DFT results

compound; symmetry; theory; volume [A^3/atom]
cubic Mg3Sb; Pm-3m, No. 221; PBEsol; 22.3